- Ni2SiO4 (Pnma): r2SCAN+U density ρ 4.89 g/cm3, signed distance to the hull of all other phases (positive above) -8 meV per atom [observed: density = 4.921 g/cm³ (olivine, X-ray cell)]
- SrAlTh₂TaO₉ (P2₁): DFT (r2SCAN) formation energy -3.58 eV per atom
- CsRbCdSiSe4 (C2/c): r2SCAN+rVV10 r2SCAN phonon thermal conductivity in the a direction at 300 K from Boltzmann transport theory 0.41 W/m-K, r2SCAN lattice thermal conductivity κL in the b direction at 300 K from the phonon Boltzmann equation 0.41 W/m-K, κL along c at 300 K (r2SCAN-BTE) 0.28 W/m-K, phonon mean-free-path at a normalised accumulated thermal conductivity of 0.5 at 300 K (Peierls–Boltzmann equation, r²SCAN) 23.0 nm, direction-averaged phonon thermal conductivity of the isotopically pure crystal at 300 K from the Boltzmann transport equation with r2SCAN 0.37 W/m-K, proportion of heat-carrying phonon scattering due to four-phonon interactions in an r2SCAN BTE calculation at 300 K 14.5 %
- ZnCoS₂ (R3m): r2SCAN+rVV10 density ρ 4.20 g/cm3, signed distance to the hull of all other phases (positive above) 22 meV per atom, cohesive energy 3.92 eV per atom